Q: What does r2SCAN give for Nb2Ni5 (Ibam)?
A: The incompressibility is 225 GPa.

Task: estimate the r2SCAN result for double perovskite LiLa2RuO6.
Answer: incompressibility 105 GPa

Q: What does r²SCAN+rVV10 give for ZnSnSbAs (No. 9)?
A: The incompressibility is 57 GPa.

Q: What does r2SCAN give for Pt8In2As (No. 123)?
A: The incompressibility is 213 GPa.